DFT results

Sc5PtAu4 (P4/mmm, #123) / r²SCAN (remark: metallic, and in good metals electrons carry most of the heat) / Pugh's ratio B/G 2.90 / longitudinal wave speed cL 4.12 km/s / transverse acoustic velocity 2.00 km/s / average sound velocity 2.25 km/s / T_Debye 251 K / amorphous limit of the lattice thermal conductivity 0.63 W/(m K)
C6H12N10O3 (P-1) / r2SCAN+rVV10 / heat of formation -0.32 eV atom⁻¹
V6Ge5 (Ibam, #72) / r²SCAN (remark: metallic, and in good metals electrons carry most of the heat) / Pugh's ratio B/G 1.29 / longitudinal wave speed cL 5.96 km/s / transverse acoustic velocity 3.68 km/s / average sound velocity 4.06 km/s / T_Debye 498 K / amorphous limit of the lattice thermal conductivity 1.3 W/(m K)
BaCaIr2N2 (P-4m2, #115) / r²SCAN (remark: metallic, and in good metals electrons carry most of the heat) / κel at 300 K from the Wiedemann–Franz relation 150 W/(m K) / Pugh's ratio B/G 2.18 / longitudinal wave speed cL 4.71 km/s / transverse acoustic velocity 2.51 km/s / average sound velocity 2.81 km/s / T_Debye 316 K / amorphous limit of the lattice thermal conductivity 0.77 W/(m K)
Cs2LiMoBr6 (Fm-3m, #225) / r2SCAN+U+rVV10 shifted to the HSE06 gap / direct optical absorption onset E_onset at 10 μm⁻¹ 3.97 eV / absorption coefficient at 589 nm from direct transitions 0.00 per μm / ideal solar conversion efficiency of a 0.5 micron thick PV cell without phonon-assisted absorption 1.1 %
Cs2UAs2O9 (Pmmn, #59) / r²SCAN / formation energy relative to the convex hull 0.0 meV/atom / cohesive energy per atom 4.92 eV atom⁻¹ / mass density 4.88 g/cm³ / ΔEf with SOC -2.203 eV atom⁻¹
Hf4Ge2CN (P-3m1, #164) / r²SCAN / heat of formation -1.04 eV atom⁻¹
Pa2MgSb2N2 (C2/m, #12) / HSE06 / calculated energy band gap 0.42 eV
C8H18F6O6P2S2 (R-3m, #166) / r2SCAN+rVV10 / me* 4.50 mₑ
CaMgGa (P-62m, #189) / r²SCAN / dip position in the reflection spectrum 540 nm / reflectivity at the dip 58 %
Rb2Ga2O(BO3)2 (P21/c) / r2SCAN shifted to the HSE06 gap / refractive index along the b axis at 589 nm 1.59 / refractive index n in the crystallographic c direction at λ = 589 nm 1.59 / RI (589 nm, ⊥ bc plane) 1.61
Ba2Cu5Zn5 (Pmmm, #47) / r²SCAN / heat of formation -0.08 eV atom⁻¹
Ba6AuZn5 (Cmmm, #65) / r²SCAN / bulk modulus K 25 GPa
PtGeTe4 (C2/m, #12) / r2SCAN+rVV10 / EFG tensor eigenvalue Vzz for Ge 3.06 ×10²¹ V/m² / EFG asymmetry parameter η at the Ge site 0.81 / magnitude of CQ(Ge) 14.5 MHz / frequency of the uppermost Ge NQR line 2.29 MHz
Sr2Pt4Sn3Bi (P-4m2, #115) / r²SCAN / minimum platinum–tin bond distance d_min 2.63 Å / minimum platinum–bismuth bond distance d_min 2.76 Å / minimum strontium–platinum bond distance d_min 3.48 Å
RbKSiSeS2 (C2/m, #12) / r2SCAN+rVV10 / minimum silicon–sulfur bond distance d_min 2.07 Å / minimum silicon–selenium bond distance d_min 2.22 Å / minimum potassium–sulfur bond distance d_min 3.18 Å / minimum rubidium–sulfur bond distance d_min 3.34 Å
Rh2AlSi (Cmcm, #63) / r²SCAN / average interband ε₂ between 800 and 2500 nm 21
CeZnSbN (P4/nmm, #129) / r²SCAN / magnitude of CQ(Sb) 52.7 MHz / frequency of the uppermost Sb NQR line 15.8 MHz / EFG tensor eigenvalue Vzz for N 0.63 ×10²¹ V/m² / EFG asymmetry parameter η at the N site 0.00 / magnitude of CQ(N) 0.312 MHz / frequency of the uppermost N NQR line 0.234 MHz
Pa2O4S (R-3m, #166) / r2SCAN shifted to the HSE06 gap / n∞ 2.82 / clamped-ion dielectric permittivity ε(∞) 7.94 / refractive index at 589 nm 3.17 / long-wavelength birefringence 0.024 / optical anisotropy Δn (589 nm) 0.018 / direct optical absorption onset E_onset at 1 μm⁻¹ 2.56 eV
Li3YBi2 (P-3m1, #164) / r²SCAN / Pugh's ratio B/G 1.31 / longitudinal wave speed cL 3.61 km/s / transverse acoustic velocity 2.22 km/s / average sound velocity 2.45 km/s / T_Debye 258 K / amorphous limit of the lattice thermal conductivity 0.56 W/(m K)
K3Ni2AsO6 (C2/m) / r2SCAN+U / net spin moment 0.00 Bohr magnetons per atom
La2ZrTe5 (Pnma) / r2SCAN+rVV10 / me* 0.87 mₑ
BaLaON (Pmc2_1, #26) / r²SCAN / calculated energy band gap 1.12 eV
KSn2I6 (C2/m, #12) / r2SCAN+rVV10 / average volume per atom 44.6 Å3/atom
ScIrGe (P-62m) / r²SCAN / EFG tensor eigenvalue Vzz for Sc -1.01 ×10²¹ V/m² / EFG asymmetry parameter η at the Sc site 0.35 / magnitude of CQ(Sc) 5.35 MHz / frequency of the uppermost Sc NQR line 1.13 MHz
Ba3Cr2S6 (R-3c, #167) / r2SCAN shifted to the HSE06 gap / n∞ 2.49 / clamped-ion dielectric permittivity ε(∞) 6.18 / refractive index at 589 nm 2.74 / long-wavelength birefringence 0.175 / optical anisotropy Δn (589 nm) 0.350 / direct optical absorption onset E_onset at 1 μm⁻¹ 2.31 eV
BaMg2InGe (I4mm, #107) / r²SCAN / electron occupation of the 5p subshell per barium atom 6.0 / occupied Ba 5p band center relative to the Fermi level -13.87 eV / electron occupation of the 5s subshell per indium atom 1.5 / occupied In 5s band center relative to the Fermi level -5.62 eV / electron occupation of the 5p subshell per indium atom 3.2 / occupied In 5p band center relative to the Fermi level -1.82 eV
ordered Hf0.75Ti0.25C (Pm-3m, #221) / r²SCAN / density of states at the Fermi energy including spin-orbit interaction 0.12 per eV per atom / atomization energy per atom with SOC 7.66 eV atom⁻¹
TaCu5Au4 (P4/mmm, #123) / r²SCAN / EFG tensor eigenvalue Vzz for Ta 9.11 ×10²¹ V/m² / EFG asymmetry parameter η at the Ta site 0.00 / magnitude of CQ(Ta) 698 MHz / frequency of the uppermost Ta NQR line 150 MHz
Pd2IrO6 (Pnnm) / r²SCAN / net spin moment 0.11 Bohr magnetons per atom
LaCuSnS3 (P2_1/m, #11) / r²SCAN / electron effective mass me* at 9° from c 0.67 mₑ / me* along b 0.99 mₑ / me* at 9° from the (100) plane normal 1.4 mₑ
Ti3Pd4P4 (Pm, #6) / r²SCAN / Ti 3d PDOS at EF (states/eV/Ti atom) 0.44 / Pd 4d PDOS at EF (states/eV/Pd atom) 0.087 / P 3p PDOS at EF (states/eV/P atom) 0.070